formula & system & theory & remark & O-vacancy filling reaction energy vs. ½F₂ (q_empty = 0, q_filled = +1, E_F at CBM, favorable below zero) [eV] & O-vacancy filling reaction energy vs. ½F₂ (q_empty = +2, q_filled = +1, E_F at CBM, favorable below zero) [eV] \\
\hline
F-doped amorphous In-Zn-O (one F_O, In:Zn = 1:1) & oxygen position formerly bound to one zinc (1.95 Å) and two indium atoms (2.05, 2.11 Å) & HISS & a learned potential made the glass; not checked against measurements; one site in one model & -4.52 & -5.09 \\